tetragonal CaPbMg14Te16 (P-4m2, no. 115)
functional: r²SCAN
magnetic moment: 0.00 μB/atom